We ran r²SCAN on LuY3AgAu3 (R-3m) (no spin) and found that its modulus of rigidity is 34 GPa and its modulus of elasticity is 90 GPa. When RbSrBi (P-62m) is calculated with r2SCAN+rVV10, the modulus of rigidity is 12.5 GPa and the modulus of elasticity is 31.2 GPa. When LiYb2In3 (P3m1) is calculated with r²SCAN, the modulus of rigidity is 24 GPa and the modulus of elasticity is 60 GPa. We ran r2SCAN+rVV10 on NaCrSi2O6 pyroxene and found that its modulus of rigidity is 81 GPa and its modulus of elasticity is 203 GPa. When TaIrSi (F-43m) is calculated with r2SCAN+rVV10, the modulus of rigidity is 96 GPa and the modulus of elasticity is 252 GPa. We ran r²SCAN on ordered Mg0.25Zn0.75O (Cm) and found that its modulus of rigidity is 44 GPa and its modulus of elasticity is 120 GPa. We ran r2SCAN+rVV10 on TlLuMg3S5 (P2/m) and found that its modulus of rigidity is 43 GPa and its modulus of elasticity is 105 GPa. We ran r²SCAN on LiTaTeO6 (R3) and found that its modulus of rigidity is 109 GPa and its modulus of elasticity is 253 GPa. When VMn2Zn (Fm-3m) is calculated with r²SCAN, the modulus of rigidity is 56 GPa and the modulus of elasticity is 141 GPa. We ran PBE on EuCrReB6 (Imm2) and found that its modulus of rigidity is 166 GPa and its modulus of elasticity is 402 GPa. We ran r²SCAN on SrAu2Sn2 (P4/nmm) and found that its modulus of rigidity is 10 GPa and its modulus of elasticity is 28 GPa. We ran PBE on ScTiCu2 (P4/mmm) and found that its modulus of rigidity is 41 GPa and its modulus of elasticity is 109 GPa. When Y2Os3Pt (P63/mmc) (no spin) is calculated with PBE, the modulus of rigidity is 71 GPa and the modulus of elasticity is 191 GPa. We ran r²SCAN on CoB (Pnma) and found that its modulus of rigidity is 165.1 GPa and its modulus of elasticity is 424 GPa. When MnSn2 (manganese distannide) (I4/mcm) is calculated with r²SCAN, the modulus of rigidity is 41 GPa and the modulus of elasticity is 100 GPa. When Pd2InBi2 (P4/mmm) is calculated with r²SCAN, the modulus of rigidity is 18 GPa and the modulus of elasticity is 48 GPa. When LaCuBiSb (P4/nmm) is calculated with r²SCAN, the modulus of rigidity is 29 GPa and the modulus of elasticity is 76 GPa. When TlPO3 (P-421c) is calculated with r2SCAN+rVV10, the modulus of rigidity is 10 GPa and the modulus of elasticity is 27 GPa. We ran PBE on EuRe2Ru2B4 (P-4) and found that its modulus of rigidity is 96 GPa and its modulus of elasticity is 252 GPa. We ran r²SCAN on TiTaNi6 (P-6m2) and found that its modulus of rigidity is 97 GPa and its modulus of elasticity is 256 GPa. We ran r²SCAN on BP (boron phosphide) (P-3m1) and found that its modulus of rigidity is 148.7 GPa and its modulus of elasticity is 344 GPa. In the lab, BP (F-43m) shows a shear modulus of 136 GPa and a Young's modulus of 324 GPa. When La2EuS4 (I-42d) is calculated with r²SCAN, the modulus of rigidity is 38 GPa and the modulus of elasticity is 96 GPa. We ran r²SCAN on MgBeO2 (P3121) and found that its modulus of rigidity is 82.4 GPa and its modulus of elasticity is 213 GPa. We ran r²SCAN on ThRu3B2 (P6/mmm) and found that its modulus of rigidity is 110 GPa and its modulus of elasticity is 286 GPa. We ran PBE on V5B2P (I4/mcm) and found that its modulus of rigidity is 191 GPa and its modulus of elasticity is 453 GPa. When LaRh3Ga2 (P6/mmm) is calculated with r²SCAN, the modulus of rigidity is 76.4 GPa and the modulus of elasticity is 196 GPa. We ran r²SCAN on GaZrTe (P4/nmm) and found that its modulus of rigidity is 57 GPa and its modulus of elasticity is 140 GPa. We ran r²SCAN on YReOs (P3m1) and found that its modulus of rigidity is 48 GPa and its modulus of elasticity is 135 GPa. We ran r²SCAN on calcium ferrite-type magnesium aluminate and found that its modulus of rigidity is 133 GPa and its modulus of elasticity is 331 GPa. In the lab, MgAl2O4 (spinel, Fd-3m) shows a shear modulus of 108.5 GPa (298 K) and a Young's modulus of 260 GPa (typical, dense ceramic). We ran r²SCAN on WB3P5 (P63mc) and found that its modulus of rigidity is 136.1 GPa and its modulus of elasticity is 320 GPa. We ran r2SCAN+rVV10 on Mg2PdF6 (P-31m) and found that its modulus of rigidity is 23 GPa and its modulus of elasticity is 57 GPa. We ran r²SCAN on LaRhIn2 (Cmcm) and found that its modulus of rigidity is 28 GPa and its modulus of elasticity is 76 GPa.